Computed values

gaseous ScCl3(OMe2) (name: trichloro(dimethyl ether)scandium) was studied in ωB97M-V//ωB97X-D3(BJ), where its change in cation energy upon geometry optimization from the neutral structure equals -0.94 eV.
Within ωB97M-V//ωB97X-D3(BJ), gaseous CH3CHF2 (name: 1,1-difluoroethane) is found to have a change in cation energy upon geometry optimization from the neutral structure of -0.84 eV.
Within ωB97M-V//ωB97X-D3(BJ), gaseous RuI2(CO) (name: carbonyldiiodoruthenium) (remark: a ground state's spin is unsure) is found to have a change in cation energy upon geometry optimization from the neutral structure of -0.19 eV.
gaseous C2HF3 (name: trifluoroethylene) was studied in ωB97M-V//ωB97X-D3(BJ), where its change in cation energy upon geometry optimization from the neutral structure equals -0.53 eV.
Within ωB97M-V//ωB97X-D3(BJ), gaseous BCl(NMe2)2 (name: chlorobis(dimethylamino)borane) is found to have a change in cation energy upon geometry optimization from the neutral structure of -0.18 eV.
gaseous CH2(SiCl3)2 (name: bis(trichlorosilyl)methane) was studied in ωB97M-V//ωB97X-D3(BJ), where its change in cation energy upon geometry optimization from the neutral structure equals -0.78 eV.
Within ωB97M-V//ωB97X-D3(BJ), gaseous SnCl2(NMe2) (name: dichloro(dimethylamido)tin) (remark: spin-contaminated) is found to have a change in cation energy upon geometry optimization from the neutral structure of -0.92 eV.
gaseous CBr2I2 (name: dibromodiiodomethane) was studied in ωB97M-V//ωB97X-D3(BJ), where its ΔE_relax (cation, neutral geometry → rearranged cation geometry) equals -0.31 eV and its negative-ion energy change on relaxing from the neutral's geometry equals -0.68 eV.
Within ωB97M-V//ωB97X-D3(BJ), gaseous OBr2 (name: oxygen dibromide) is found to have a change in cation energy upon geometry optimization from the neutral structure of -0.09 eV and a negative-ion energy change on relaxing from the neutral's geometry of -1.00 eV.
gaseous LaF (name: lanthanum monofluoride) was studied in ωB97M-V//ωB97X-D3(BJ) (remark: spin-contaminated; not a one-electron transition, so may not be a spectrum's first strong band), where its change in cation energy upon geometry optimization from the neutral structure equals -0.05 eV.
gaseous AlF3(NHMe2) (name: (dimethylamine)trifluoroaluminium) was studied in ωB97M-V//ωB97X-D3(BJ), where its change in cation energy upon optimization from the neutral structure to loosely bound fragments equals -2.39 eV.
gaseous SiH3(SH) (name: (sulfanyl)silane) was studied in ωB97M-V//ωB97X-D3(BJ), where its change in cation energy upon geometry optimization from the neutral structure equals -0.26 eV.